First-principles data

YSc2As3 (space group P4/mmm, no. 123) by BLYP → DOS near EF (about ±0.4 eV) 0.121 states/eV per atom